Formula	System	Functional	Remark	Result
α-quartz SiO₂(0001) at a geminal silanol density of 9.7 nm⁻²	reaction O-H* + Si2Cl6 → O-Si(SiCl3)Cl2* + HCl (first ligand exchange; SiCl3 = trichlorosilyl), lateral cell area of 1.44 nm²	HSE06-D3(BJ)//r2SCAN+rVV10	not checked against measurements	E_ads of the unreacted molecule (negative = bound) -0.58 eV; energy of the separated products relative to the separated reactants -0.27 eV; ΔE_rxn from the separated reactants to the separated products, at the most favourable site found -0.41 eV; E(adsorbed products) − E(separated reactants), before desorption -0.61 eV; energy of desorption of the gaseous product 0.33 eV
gas-phase ion-pair formation e⁻ + MnCp(NH2) → Mn(NH2)⁺ + Cp⁻ + e⁻	-	CCSD(T)//ωB97X-D3(BJ)	not checked against measurements	minimum energy thermochemically required for the reaction at 0 K 8.83 eV
Ge (Fd-3m) with O on 3.12% of the Ge sites (1.4×10²¹ cm⁻³)	periodic array of neutral dopants, at the undoped r2SCAN lattice, site symmetry mm2, no spin-orbit coupling, conduction band edge taken at L	LAK on r2SCAN geometries	not checked against measurements; the host is distorted throughout the cell; another form is close in energy, and other methods may prefer it; its carriers are neither clearly free nor bound; the valence band edge is ill-defined	shift of the lowest VBM sublevel (doped − undoped) -0.440 eV; Bloch spectral weight of the lowest level of the split VBM 13 %; doping shift ΔEv of the second-lowest-energy component of the split VB edge -0.361 eV; spectral weight of the second-lowest sublevel of the split valence band edge 25 %; change on doping of the energy of the third-lowest level split off the valence band edge 0.049 eV; spectral weight of the third-lowest level of the split top of the valence band 25 %
sapphire (Al₂O₃)	complex of the Al vacancy and a C-on-Al substitution, charge +1, spin 3/2, about C1 symmetry, nucleus: O with 4 Al at 1.86 to 2.04 Å, 9.98 Å from the atom with the most spin	PBEsol on HSE06 geometries	a state with opposed spins is lower; the ground state is unsure	isotropic hyperfine interaction with the oxygen-17 nucleus -5.66 MHz; ¹⁷O dipolar hyperfine coupling T (A∥ = a_iso + 2T) -7.55 MHz; CQ(¹⁷O) 3.00 MHz; local spin population from Voronoi analysis 0.138 electrons